Simulation summary

O interstitial at the coincidence-site-lattice interface between RuAl(110) and N-terminated TiN(111), 1 solute per 1.64 nm², 13:21 surface unit cell match, twist angle 11.3°, TiN strain 1.7% and -1.2% / r2SCAN meta-GGA (remark: not checked against measurements; an idealized interface, with no sites tried inside the TiN; the host has moments that may be an artifact) / free-surface segregation energy from an interstitial site in bulk RuAl (negative if bound) (solute on the RuAl fracture surface): -2.23 eV